DFT results

Formula & Symmetry & System & Theory & Remark & Result \\
\hline
ZnPdYb (001) & Pnma, No. 62 & t_film = 3.9 Å & N12 & doubtful & density of electronic states g(E) within roughly 0.2 eV on either side of the Fermi level 0.469 states/eV per atom \\
Al3Co (0001) & P6_3/mmc, No. 194 & t_film = 15.0 Å & BEEF-vdW & - & E_surf 1.7 J m-2 \\